Computed values

compound  space group  case  method  remark  result
BaSrAuO2I  C2/m, No. 12  -  DFT-PBEsol  -  shear modulus (Hill average) 15.73 GPa; Young's modulus (Hill average) 42.32 GPa; highest zone-centre vibration of the computed cell 586.9 cm⁻¹; energy of mixing from Ba2AuO2I and Sr2AuO2I in the R-3m structure 4.868 meV/atom; Poisson's ratio (Hill average) 0.345; longitudinal speed of sound in a polycrystal 3.272 km/s
delafossite AgAlO2  R-3m, No. 166  uniaxially strained by -2.25% along [1-100]  DFT-PBEsol  -  energy relative to the unstrained cell 5.133 meV/atom; uniaxial stress, positive in tension -6.434 GPa
SnSiGe2  Pm, No. 6  uniaxially strained by +2% along [010]  GFN1-xTB (tight binding)  without LO-TO splitting  highest zone-center phonon 367 cm-1
NiVP2  P63/mmc  -  DFT-HSE06  without LO-TO splitting  highest zone-center phonon 419 cm-1
PtNiAl2  Fm-3m  -  mBEEF  -  volume 12.9 Å³/atom
BeCuP  P63mc, No. 186  -  DFT-PBEsol  -  formation energy -0.14 eV/atom
CaAuZn2Si  I4mm, No. 107  uniaxial strain ∥ [100]: -3.6%, transverse dimensions constant  DFT-PBEsol  -  lowest optical phonon at the zone centre (negative if imaginary) 87.42 cm⁻¹
Mg3Zn2O5  R-3m, No. 166  (0001)-plane biaxial strain: +0.8%  DFT-r2SCAN  -  volume 9.6 Å³/atom
Hg2GeSiAs4  I-42m, No. 121  same cell size and shape as Cd2GeSiAs4  PET-MAD-S 1.6 (machine-learned potential)  -  lowest optical phonon at the zone centre (negative if imaginary) 46.90 cm⁻¹
MgCdSeTe  R3m, No. 160  -  DD-r2SCANH  -  calculated smallest direct gap 2.377 eV
Fe5W3  R32, No. 155  -  PET-OMat-S (machine-learned potential)  -  elastic constant C44 100.5 GPa; Poisson's ratio (Hill average) 0.337; longitudinal speed of sound in a polycrystal 4.928 km/s; transverse speed of sound in a polycrystal 2.444 km/s; elastic Debye temperature 347.6 K
Ca2MgO3  P-3m1, No. 164  -  DFT-PBEsol  without LO-TO splitting  highest zone-center phonon 556 cm-1